Simulation summary

At the BEEF-vdW level, the orthorhombic Cu2 Se1 Si1 Te2(0 1 0) surface (Cmc2_1) (film 3.5 angstroms in thickness) shows an electron affinity χ of 3.89 eV.
At the HSE06 level, a sheet of Hf2Sn2PtSe10 (Cm) (2 layers) shows an electron affinity χ of 4.74 eV.
At the PBEsol level, the tetragonal Ba1 Cr1 O4(1 1 0) surface (I4_1/amd) (film 5.6 angstroms in thickness) shows an electron affinity χ of 3.99 eV.
At the TM level, a two-dimensional structure of α-ZrNCl (number of layers: 3) shows an electron affinity χ of 4.59 eV.